Computed values

| crystal | symmetry | method | elastic Debye temperature [K] |
|---|---|---|---|
| ordered AlP0.2As0.8 | Cm | GFN1-xTB (tight binding) | 346.0 |